At the r2SCAN level, BaMg4Au (Pmma) shows a density of states at the Fermi energy including spin-orbit interaction of 0.63 per eV per atom.
According to r2SCAN, MgAg2Au8 (C2/m) has a density of states at the Fermi energy including spin-orbit interaction of 0.26 per eV per atom.
According to r2SCAN, CaMnIrP2 (I-4m2) has a density of states at the Fermi energy including spin-orbit interaction of 0.26 per eV per atom and an atomization energy per atom with SOC of 4.57 eV/atom.
According to r2SCAN, ScAgGaSn (Pmmm) has a density of states at the Fermi energy including spin-orbit interaction of 0.33 per eV per atom.
According to r²SCAN+rVV10, Bi3Te4 (C2/m) has a density of states at the Fermi energy including spin-orbit interaction of 0.50 per eV per atom.
At the r2SCAN level, Y3RuPt2 (Cmmm) shows a density of states at the Fermi energy including spin-orbit interaction of 0.47 per eV per atom and an atomization energy per atom with SOC of 5.73 eV/atom.
At the r2SCAN level, Hf2GaBi3 (P-4m2) shows a density of states at the Fermi energy including spin-orbit interaction of 0.32 per eV per atom.
At the r2SCAN level, Mg4MnPt5 (P4/mmm) shows a density of states at the Fermi energy including spin-orbit interaction of 0.23 per eV per atom and an atomization energy per atom with SOC of 4.42 eV/atom.
According to r2SCAN, Hf2ZrGe (Cmcm) has a density of states at the Fermi energy including spin-orbit interaction of 0.70 per eV per atom.
According to r2SCAN, TaNb2W5 (I4/mmm) has a density of states at the Fermi energy including spin-orbit interaction of 0.40 per eV per atom and an atomization energy per atom with SOC of 7.34 eV/atom.
According to r2SCAN, SrPd2Sn (Pnma) has a density of states at the Fermi energy including spin-orbit interaction of 0.44 per eV per atom.
At the r2SCAN level, V6IrAl (Pm-3) shows a density of states at the Fermi energy including spin-orbit interaction of 0.85 per eV per atom and an atomization energy per atom with SOC of 5.12 eV/atom.
According to r2SCAN, BaPtSnGe2 (I4mm) has a density of states at the Fermi energy including spin-orbit interaction of 0.34 per eV per atom.
At the r2SCAN level, Sc6CuTe2 (P-62m) shows a density of states at the Fermi energy including spin-orbit interaction of 0.93 per eV per atom.
According to r2SCAN, NdGdOs2P2O2 (P4mm) has a density of states at the Fermi energy including spin-orbit interaction of 0.20 per eV per atom.
At the r2SCAN level, SrCePd2Sn4 (Amm2) shows a density of states at the Fermi energy including spin-orbit interaction of 0.38 per eV per atom.
According to r²SCAN+rVV10, VPoS2 (C2/m) has a density of states at the Fermi energy including spin-orbit interaction of 0.35 per eV per atom.
According to r²SCAN+U+rVV10, CsHgFe2Cl8 (C2) has a density of states at the Fermi energy including spin-orbit interaction of 0.47 per eV per atom.
According to r2SCAN, ScMgPt2 (Cmmm) has a density of states at the Fermi energy including spin-orbit interaction of 0.39 per eV per atom and an atomization energy per atom with SOC of 5.07 eV/atom.
At the r2SCAN level, HfCuSn2 (P4/nmm) shows a density of states at the Fermi energy including spin-orbit interaction of 0.47 per eV per atom.
According to r2SCAN, Zr4Pd3Au (Pm) has a density of states at the Fermi energy including spin-orbit interaction of 0.91 per eV per atom.
At the r²SCAN+rVV10 level, Sr2Ag4Sb3As (P-4m2) shows a density of states at the Fermi energy including spin-orbit interaction of 0.30 per eV per atom.
At the r2SCAN level, Er5Tl3 (I4/mcm) shows a density of states at the Fermi energy including spin-orbit interaction of 0.44 per eV per atom.
According to r2SCAN, PuPt2GeH (Cmcm) has a density of states at the Fermi energy including spin-orbit interaction of 0.37 per eV per atom.